Formula, Space group, Method, Mean imaginary dielectric constant ε₂ due to interband transitions at wavelengths of 800 to 2500 nm
tetragonal Ta3Pd2, I4/mmm, r²SCAN, 34
hexagonal Nb6MnAl2, P-62m, r²SCAN, 43
Sc2RuAl, P4/mmm, r²SCAN, 21
trigonal LaYAg2Sn2, P3m1, r²SCAN, 16